Mn2FeGa [Fm-3m], neutral Ga vacancy, 32-atom cell
functional: PBEsol
density of states within about 0.4 eV of the Fermi level: 1.087 states/eV per atom
spin polarisation near the Fermi level: 28.84 %
net spin moment of the cell: 51.71 μB
largest spin moment on one atom: 2.490 μB

rhombohedral Ti$_{2}$NbMoC$_{4}$(11-20) slab [R-3m, rhombohedral], 7.7 Å thick film
functional: PET-OMAD-S (machine-learned potential)
surface energy: 3.38 J/m2

tetragonal Hf$_{2}$CoCu [P4/mmm, tetragonal]
functional: MS-PBEl
spin polarisation near the Fermi level: 15.34 %
largest spin moment on one atom: 1.383 μB

cubic MoCr(110) slab [Pm-3m, cubic], 10.5 Å thick film
functional: HSE12s
remark: doubtful: it includes the strain energy of another functional's geometry
surface energy: 3.62 J/m2

monoclinic ordered Cd$_{0.75}$Zn$_{0.25}$Se$_{0.5}$Te$_{0.5}$ [Pm, monoclinic], neutral Cd vacancy (site 3 of 3), supercell of 32 atoms
functional: r²SCAN+D3(BJ)-ATM
remark: doubtful: the moment doesn't fit the electron count, so bands are partly filled on this k-mesh
net spin moment of the cell: 1.107 μB
largest spin moment on one atom: 0.169 μB

trigonal YAgAl [P31m, trigonal], Ni at the Ag position (next to 6 Al and 3 Y), 1-in-9 replacement
functional: optPBE-vdW
remark: doubtful: it includes the strain energy of another functional's geometry
substitution energy: -0.79 eV

tetragonal ZrPt$_{6}$Ag [P4/mmm, tetragonal]
functional: PBEsol
density of states within about 0.4 eV of the Fermi level: 0.787 states/eV per atom

TaMoN [P4/nmm], Mg substituting for Mo, 1 in 8
functional: MACE-MPA-0 (machine-learned potential)
substitution energy: 1.18 eV

orthorhombic La$_{2}$Cu$_{4}$GeSbP$_{2}$ [I2$_{1}$2$_{1}$2$_{1}$, orthorhombic]
functional: vdW-DF3-opt2
remark: doubtful: it includes the strain energy of another functional's geometry
formation energy: -0.66 eV/atom

K2SiP2 [Ibam], In substituting for Si, 1 in 6
functional: SCAN+rVV10
remark: doubtful: it includes the strain energy of another functional's geometry
substitution energy: 1.32 eV

orthorhombic ordered Hf$_{0.25}$Zr$_{0.75}$TiAs [Amm2, orthorhombic]
functional: HSE06
density of states within about 0.4 eV of the Fermi level: 0.424 states/eV per atom
energy of mixing from ZrTiAs and HfTiAs in the I4/mmm structure: 0.144 meV/atom

monoclinic Al$_{4}$C$_{3}$ [C2/m, monoclinic]
functional: HLE16
median energy of the optical transitions: 6.117 eV